Computed values

formula & space group & system & theory & remark & smallest-magnitude principal value of the ⁶⁹Ga hyperfine tensor [MHz] & middle principal value of A(⁶⁹Ga) by magnitude [MHz] & principal value of A(⁶⁹Ga) with the greatest magnitude [MHz] \\
\hline
zinc-blende GaP & - & Hf substituting for Ga (HfGa), charge 0, spin 1/2, about D2 symmetry, nucleus: Ga with 4 P at 2.35 to 2.37 Å, 3.92 Å from the atom with the most spin, mean of 4 alike & HSE06 & the isotropic part lacks core polarization & 212 & 212 & 226 \\
wurtzite GaN & - & Ca substituting for Ga (CaGa), charge +1, spin 1, about Cs symmetry, nucleus: Ga with 4 N at 1.92 to 1.96 Å, 1.96 Å from the atom with the most spin, mean of 4 alike & HSE06 & the isotropic part lacks core polarization & -48.7 & -51.1 & -52.2 \\
InGaZnO$_{4}$ & P2/m & Os substituting for Ga (OsGa), Ga and Zn ordered in rows, charge 0, spin 3/2, about Cs symmetry, nucleus: Ga with 5 O at 1.84 to 2.24 Å, 3.44 Å from the atom with the most spin, mean of 2 alike & HSE06 & the isotropic part lacks core polarization & 49.4 & 49.7 & 56.3 \\
β-Ga$_{2}$O$_{3}$ & - & Ir substituting for Ga (IrGa), charge +2, spin 1, on the Ga site with 6 O at a mean 2.00 Å, about Cs symmetry, nucleus: Ga with 4 O at 1.82 to 1.90 Å, 3.41 Å from the atom with the most spin, mean of 2 alike & HSE06 & the isotropic part lacks core polarization & -6.10 & -8.44 & -8.84 \\